Calculated properties

Task: estimate the r2SCAN shifted to the HSE06 gap result for monoclinic SrCa3U2N6 [C2/m].
Answer: principal refractive index at 589 nm (axis inclined 8° to c) 2.46, principal refractive index at 589 nm (3° from b) 2.60 and index of refraction at 589 nm approximately perpendicular to the bc-plane 2.73

Task: estimate the r2SCAN+rVV10 shifted to the HSE06 gap result for orthorhombic Li2CuIBr2 [Cmc21].
Answer: n (E ∥ a, λ = 589 nm) 1.87, refractive index n along [010] at λ = 589 nm 1.89 and refractive index n in the crystallographic c direction at λ = 589 nm 1.91

Q: What does r2SCAN shifted to the HSE06 gap give for RbNa3WO5 [C2/m]?
A: The refractive index n along [010] at λ = 589 nm is 1.75, the index of refraction at 589 nm for light polarized perpendicular to the ab-plane is 1.75 and the n (E ∥ a, λ = 589 nm) is 1.87.

Q: What does r2SCAN+rVV10 shifted to the HSE06 gap give for Cs3Tm11Te18 [C2/m]?
A: The principal refractive index at 589 nm (axis inclined 40° to c) is 2.99, the n (λ = 589 nm, E at 30° to a) is 3.12 and the refractive index n along [010] at λ = 589 nm is 3.21.

Task: estimate the r2SCAN+rVV10 shifted to the HSE06 gap result for monoclinic RbLaTiS4 [P21/m].
Answer: index of refraction at 589 nm for light polarized perpendicular to the ab-plane 2.32, refractive index n along [010] at λ = 589 nm 2.40 and n (E ∥ a, λ = 589 nm) 2.49

Q: What does r2SCAN+rVV10 shifted to the HSE06 gap give for monoclinic PaOCl [C2/m]?
A: The n (λ = 589 nm, E at 48° to a) is 2.45, the principal refractive index at 589 nm (axis inclined 34° to c) is 2.93 and the refractive index n along [010] at λ = 589 nm is 3.07.

Task: estimate the r2SCAN shifted to the HSE06 gap result for tetragonal PdGaRhO6 [P42nm].
Answer: ordinary refractive index at 589 nm 2.89 and refractive index n in the crystallographic c direction at λ = 589 nm 3.09

Task: estimate the r2SCAN+rVV10 shifted to the HSE06 gap result for hexagonal Ca5Bi3H [P63/mcm].
Answer: ordinary refractive index at 589 nm 4.27 and refractive index n in the crystallographic c direction at λ = 589 nm 4.21

Q: What does r2SCAN+rVV10 shifted to the HSE06 gap give for RbCaICl2 [P4/mmm]?
A: The ordinary refractive index at 589 nm is 1.73 and the refractive index n in the crystallographic c direction at λ = 589 nm is 1.76.

Q: What does r2SCAN+U shifted to the HSE06 gap give for ZnVO3 [Cmcm]?
A: The n (E ∥ a, λ = 589 nm) is 1.85, the refractive index n along [010] at λ = 589 nm is 2.04 and the refractive index n in the crystallographic c direction at λ = 589 nm is 1.90.

Task: estimate the r2SCAN+U+rVV10 shifted to the HSE06 gap result for monoclinic C6H10CoN2O8 [C2/c].
Answer: principal refractive index at 589 nm (axis inclined 32° to c) 1.51, refractive index n along [010] at λ = 589 nm 1.84 and n (λ = 589 nm, E at 53° to a) 1.85

Task: estimate the r2SCAN+rVV10 shifted to the HSE06 gap result for tetragonal CsKTl2Cl8 [I-4].
Answer: ordinary refractive index at 589 nm 1.81 and refractive index n in the crystallographic c direction at λ = 589 nm 1.79

Q: What does r2SCAN+rVV10 shifted to the HSE06 gap give for C9H13ClO4 [P21]?
A: The refractive index n along [010] at λ = 589 nm is 1.57, the n (λ = 589 nm, E at 20° to a) is 1.58 and the principal refractive index at 589 nm (axis inclined 24° to c) is 1.76.

Q: What does r2SCAN+U shifted to the HSE06 gap give for CoTi3Sn2(PO4)6 [P1]?
A: The principal refractive index at 589 nm (17° from b) is 1.93, the n (λ = 589 nm, E at 47° to a) is 1.94 and the index of refraction at 589 nm for light polarized perpendicular to the ab-plane is 1.97.

Q: What does r2SCAN+rVV10 shifted to the HSE06 gap give for triclinic C12H32CuF2N4O4 [P-1]?
A: The principal refractive index at 589 nm (56° from b) is 1.57, the n (λ = 589 nm, E at 34° to a) is 1.58 and the index of refraction at 589 nm almost perpendicular to the ab-plane is 1.61.

Task: estimate the r2SCAN+rVV10 shifted to the HSE06 gap result for orthorhombic CsBa2US5 [Immm].
Answer: n (E ∥ a, λ = 589 nm) 2.39, refractive index n along [010] at λ = 589 nm 2.34 and refractive index n in the crystallographic c direction at λ = 589 nm 2.45

Q: What does r2SCAN+rVV10 shifted to the HSE06 gap give for K2NaEuCl6 [R-3m]?
A: The ordinary refractive index at 589 nm is 1.65 and the refractive index n in the crystallographic c direction at λ = 589 nm is 1.66.

Task: estimate the r2SCAN+rVV10 shifted to the HSE06 gap result for triclinic CaSn2F6 [P-1].
Answer: principal refractive index at 589 nm (axis inclined 15° to c) 1.78, principal refractive index at 589 nm (45° from b) 1.82 and n (λ = 589 nm, E at 41° to a) 1.86

Q: What does r2SCAN shifted to the HSE06 gap + SOC give for monoclinic sodium tetrachlorobismuthate [C2/c]?
A: The n (E ∥ a, λ = 589 nm) is 1.98, the refractive index n along [010] at λ = 589 nm is 2.00 and the index of refraction at 589 nm for light polarized perpendicular to the ab-plane is 2.02.

Task: estimate the r2SCAN+rVV10 shifted to the HSE06 gap result for monoclinic WO(SO4)2 [P21/c].
Answer: refractive index n along [010] at λ = 589 nm 1.75, principal refractive index at 589 nm (axis inclined 3° to c) 1.79 and index of refraction at 589 nm approximately perpendicular to the bc-plane 1.84

Task: estimate the r2SCAN shifted to the HSE06 gap result for hexagonal LiMg4Ru2H13 [P63/mmc].
Answer: ordinary refractive index at 589 nm 2.14 and refractive index n in the crystallographic c direction at λ = 589 nm 2.08

Task: estimate the r2SCAN shifted to the HSE06 gap result for Li4P2S6 [P-3m1].
Answer: ordinary refractive index at 589 nm 2.44 and refractive index n in the crystallographic c direction at λ = 589 nm 2.19

Task: estimate the r2SCAN+U shifted to the HSE06 gap result for GdCo2CmO6 [Pmc21].
Answer: n (E ∥ a, λ = 589 nm) 2.56, refractive index n along [010] at λ = 589 nm 2.55 and refractive index n in the crystallographic c direction at λ = 589 nm 2.58

Q: What does r2SCAN+U shifted to the HSE06 gap give for trigonal Ba2NiFe10Sn2O22 [P-3m1]?
A: The ordinary refractive index at 589 nm is 2.26 and the refractive index n in the crystallographic c direction at λ = 589 nm is 2.18.

Q: What does r2SCAN+U shifted to the HSE06 gap give for trigonal SrZnMnF6 [P312]?
A: The ordinary refractive index at 589 nm is 1.47 and the refractive index n in the crystallographic c direction at λ = 589 nm is 1.46.

Q: What does r2SCAN+rVV10 shifted to the HSE06 gap give for monoclinic PtTeCl2 [P21/m]?
A: The refractive index n in the crystallographic c direction at λ = 589 nm is 2.84, the refractive index n along [010] at λ = 589 nm is 3.52 and the index of refraction for 589 nm light polarized perpendicular to the bc-plane is 3.63.

Q: What does r2SCAN+rVV10 shifted to the HSE06 gap give for monoclinic Fr2H2Se [C2/c]?
A: The principal refractive index at 589 nm (axis inclined 22° to c) is 2.07, the refractive index n along [010] at λ = 589 nm is 2.11 and the n (λ = 589 nm, E at 43° to a) is 2.11.

Q: What does r2SCAN+rVV10 shifted to the HSE06 gap give for monoclinic CsNaAgAs [P21/m]?
A: The n (λ = 589 nm, E at 36° to a) is 2.84, the refractive index n along [010] at λ = 589 nm is 3.48 and the principal refractive index at 589 nm (axis inclined 44° to c) is 3.36.

Task: estimate the r2SCAN+rVV10 shifted to the HSE06 gap result for triclinic C5H14Cl2N2O3Pt [P-1].
Answer: principal refractive index at 589 nm (axis inclined 40° to c) 1.64, n (λ = 589 nm, E at 23° to a) 1.78 and principal refractive index at 589 nm (axis inclined 51° to c) 1.83

Task: estimate the r2SCAN+rVV10 shifted to the HSE06 gap result for SrCaCdBr6 [P-31c].
Answer: ordinary refractive index at 589 nm 1.86 and refractive index n in the crystallographic c direction at λ = 589 nm 1.85

Task: estimate the r2SCAN+rVV10 shifted to the HSE06 gap result for SrCaZnSbAs [Cmc21].
Answer: n (E ∥ a, λ = 589 nm) 4.14, refractive index n along [010] at λ = 589 nm 3.72 and refractive index n in the crystallographic c direction at λ = 589 nm 3.72

Q: What does r2SCAN+rVV10 shifted to the HSE06 gap give for monoclinic Li(H2S)(SH) [C2/m]?
A: The principal refractive index at 589 nm (axis inclined 16° to c) is 1.69, the refractive index n along [010] at λ = 589 nm is 1.83 and the n (λ = 589 nm, E at 35° to a) is 1.86.